[HISS+SOC] rhombohedral LiLuTe2 (space group R-3m), (11-20) slab, 10.5 Å thin film: calculated smallest direct gap = 1.850 eV
[r2SCAN] monoclinic HgGeSe (space group P21/m), (100) slab, 7.9 Å thin film (remark: doubtful: this method may have relaxed the cell to another structure than the given one): calculated smallest direct gap = 0.862 eV
[HSE03] BaZrF6 (space group Cmme), (110) surface, 6.3 Å film: calculated smallest direct gap = 8.226 eV
[HISS] orthorhombic Zn2CdTe3 (space group Cmc21), (100) slab, 19.7 Å thin film: calculated smallest direct gap = 2.634 eV
[r2SCAN] tetragonal ordered Cs0.5Li0.5Cl (space group P4/nmm), (001) slab, 9.4 Å thin film: calculated smallest direct gap = 5.924 eV
[HSE06] monoclinic Sn5GeSe6 (space group C2/m), (010) slab, 12.5 Å thin film: calculated smallest direct gap = 1.206 eV
[PBEsol] rhombohedral ordered CdS0.2Se0.6Te0.2 (space group R3m), (11-20) slab, 8.6 Å thin film: calculated smallest direct gap = 1.357 eV
[LDA] triclinic Si2Te2I (space group P-1), freestanding sheet, 1L: calculated smallest direct gap = 1.798 eV
[LDA] AsSBr (space group P21/m): calculated smallest direct gap = 1.231 eV
[HSE06] tetragonal RaBe2P2 (space group I4/mmm), (100) slab, 7.5 Å thin film: calculated smallest direct gap = 0.946 eV
[HSE12s] rhombohedral InSbO3 (space group R3m): calculated smallest direct gap = 4.990 eV
[HSEsol+SOC] MgCd2S3 (space group Cmc21): calculated smallest direct gap = 2.761 eV
[HSE06] monoclinic Cs2Al2P2S (space group C2/m), (010) slab, 4.0 Å thin film: calculated smallest direct gap = 2.356 eV
[PBEsol] tetragonal CsAlTe2 (space group I4/mcm), (100) slab, 4.5 Å thin film: calculated smallest direct gap = 2.448 eV
[HSE12s] orthorhombic AlSiP3 (space group Pnma): calculated smallest direct gap = 1.857 eV
[rev-vdW-DF2] rhombohedral Sn2PtS6 (space group R-3): calculated smallest direct gap = 1.677 eV